First-principles data

| Compound | Space group | System | Functional | Remark | Result |
|---|---|---|---|---|---|
| amorphous In-Ga-Zn-O (In:Ga:Zn = 5:1:3) | - | O atom (bonded to 1 Ga and 3 Zn; 3.06 Å from the defect) at an O vacancy holding one H (charge -1; as H on metal; the missing O was bonded to 4 In; nearest metals In at 1.7 Å, In at 1.8 Å, In at 2.2 Å, In at 2.4 Å and Zn at 3.2 Å) | LAK on r2SCAN geometries | such values missed their lab check; a learned potential made the glass; it may ionize in a larger cell; metals trap two of the electrons, and in HSE06 such forms are almost never as stable as charge +1 | quadrupole coupling C_Q of ¹⁷O -1.41 MHz |
| (101) α-cristobalite SiO2 bearing 4.9 NH2 groups per nm² | - | etch step (*O)3SiF + HCl(g) → (*O)2SiClF + *OH (HCl breaking the Si-O back bond), 1.63 nm² supercell | HSE06-D3(BJ)//r2SCAN+rVV10 with a ωB97M-V cluster correction | r2SCAN+rVV10 missed its lab check on barriers; a proton is already shared or passed in the adsorbed state; the surface is metastable, as it has a lower form | activation barrier (from the adsorbed state) 1.69 eV |
| elementary step TiBr4(ads) + SiI3(ads) → TiBr3(ads) + SiBrI3(ads) on Si-terminated C49 TiSi2(021) (a < c < b axis setting) | - | - | optB88-vdW//rev-vdW-DF2 | this method puts whole depositions too far uphill; an adsorbed state has a lower form, perhaps behind a barrier; the surface itself rearranges; an adsorbate has partly split | reaction energy (each species adsorbed separately) 0.17 eV |
| aqueous cleavage of the Si-Si bond of Si(OH)-Si across the dimer of a nine-atom cage cut from Si(100) and capped with H (a cluster model of silicon) by F⁻ | - | with 3 extra explicit water molecules and 1 M etchant, via an associative route | ωB97M-V/C-PCM//B3LYP-D4 | this method missed its lab check | Gibbs energy of the first transition state relative to the separated reactants (Si-F forms, 25 °C) 31.2 kJ/mol |
| gaseous Hf(GeH3)(NMe2)3 | - | name: tris(dimethylamido)(germyl)hafnium | ωB97M-V without VV10//ωB97X-D3(BJ) | not checked against measurements | mean static electronic polarizability 27.7 Å³ |
| amorphous In-Ga-Zn oxide (In:Ga:Zn = 4:1:1) | - | O atom (bonded to 1 In and 2 Ga at 1.80 to 2.08 Å), defect-free, quenched sample 6 | LAK on r2SCAN geometries | such values missed their lab check; a learned potential made the glass | quadrupole coupling C_Q of ¹⁷O 5.02 MHz |
| α-Al2O3 | R-3c | Hf on Al's site next to a vacancy of Al, charge -3, spin 1/2, about C1 symmetry, nucleus: Al with 6 O at 1.86 to 1.95 Å, part of the defect, 3.58 Å from the atom with the most spin | HSE06 | the isotropic part lacks core polarization | principal ²⁷Al hyperfine value (smallest in size) 6.60 MHz; principal ²⁷Al hyperfine value (middle in size) 6.75 MHz; principal ²⁷Al hyperfine value (largest in size) 8.37 MHz |
| rutile germanium(IV) oxide | P4_2/mnm | Tc-on-Ge substitution (Tc(Ge)), charge +1, S = 1, approximately C2h symmetry | r2SCAN on HSE06 geometries | the ground state is unsure | net spin on all the Ge atoms 0.07 electrons; net spin on all the O atoms 0.39 electrons; net spin on all the Tc atoms 1.54 electrons |
| reaction Rh(acac)(cod)* → Rh(cod)* + acac* on Rh(211) precovered with 7.9 O per nm² | - | 1.78 nm² cell, acac: acetylacetonate, cod: 1,5-cyclooctadiene | harmonic transition-state theory on RPBE//rev-vdW-DF2 | any barrier to entering the layer is left out; only an estimate, as no saddle converged; may be too fast, as any rise to the separated fragments isn't counted | log10 of the reaction probability per collision from the gas (300 °C, if the layer doesn't block it) -16.1 |
| the reaction (CH3)3CNH2* → (CH3)3CNH* + H* on Mo(110) precovered with 10.7 NH per nm² | - | 1.12 nm² cell | harmonic transition-state theory on rev-vdW-DF2 | this method missed its lab check on clean surfaces' barriers; may be too fast, as any rise to the separated fragments isn't counted | log10 of the forward rate constant in s⁻¹ (200 °C) 2.8; log10 of the forward rate constant in s⁻¹ (300 °C) 4.6; log10 of the forward rate constant in s⁻¹ (400 °C) 5.9; log10 of the reaction probability per collision from the gas (300 °C, if the layer doesn't block it) -8.0 |
| an extra H atom in amorphous W4N | - | in one cell, at the most stable site, with nearby atoms W 1.88, W 1.94, W 1.96 Å away, without zero-point energy | RPBE on rescaled r2SCAN geometries | not checked against measurements; a learned potential made the glass | solution energy at the most stable site (per atom, from H2 gas) -0.10 eV |
| cubic strontium difluoride | Fm-3m | fluorite lattice, pulled along [100], free to deform laterally and in shear | PBEsol | not checked against measurements; in r2SCAN an instability sets in before the peak | engineering tensile strain at the peak stress 50 % |